{"compound": "CoCr(BO3)2", "space_group": "R-3", "method": "r2SCAN+U", "V/N [Å³ per atom]": 8.3}
{"compound": "NbMoN", "space_group": "P4/nmm", "method": "r2SCAN meta-GGA", "V/N [Å³ per atom]": 12.4}
{"compound": "ZrTiO4", "space_group": "I41/amd", "method": "r2SCAN+U", "V/N [Å³ per atom]": 12.3}
{"compound": "HfTaB4", "space_group": "P6/mmm", "method": "r2SCAN meta-GGA", "V/N [Å³ per atom]": 9.5}